First-principles data

Formula; System; Theory; Remark; Average static electronic dipole polarizability [Å³]
gaseous WFCl5; name: pentachlorofluorotungsten; ωB97M-V without VV10//ωB97X-D3(BJ); not checked against measurements; 18.9
gaseous SiHMe3; name: trimethylsilane; ωB97M-V without VV10//ωB97X-D3(BJ); not checked against measurements; 9.94
gaseous SiPh(OMe)3; name: trimethoxy(phenyl)silane; ωB97M-V without VV10//ωB97X-D3(BJ); not checked against measurements; 20.9
gaseous RhF(NH2); name: amidofluororhodium; ωB97M-V without VV10//ωB97X-D3(BJ); "not checked against measurements; a ground state's spin is unsure"; 7.02
gaseous WF2(OH); name: difluoro(hydroxo)tungsten; ωB97M-V without VV10//ωB97X-D3(BJ); "not checked against measurements; a ground state's spin is unsure"; 6.68
gaseous PO2I; name: iododioxophosphorus; ωB97M-V without VV10//ωB97X-D3(BJ); not checked against measurements; 9.02
gaseous LaMe2; name: dimethyllanthanum; ωB97M-V without VV10//ωB97X-D3(BJ); not checked against measurements; 28.6
gaseous PtO2; name: platinum dioxide; ωB97M-V without VV10//ωB97X-D3(BJ); not checked against measurements; 6.04
gaseous Ta(SH)5; name: pentakis(sulfanyl)tantalum; ωB97M-V without VV10//ωB97X-D3(BJ); not checked against measurements; 23.7
gaseous SiH2(SiMe3); name: dihydrido(trimethylsilyl)silicon; ωB97M-V without VV10//ωB97X-D3(BJ); not checked against measurements; 15.2
gaseous AlFI; name: fluoroiodoaluminium; ωB97M-V without VV10//ωB97X-D3(BJ); not checked against measurements; 10.2
gaseous ScCl3(OH2); name: aquatrichloroscandium; ωB97M-V without VV10//ωB97X-D3(BJ); not checked against measurements; 12.4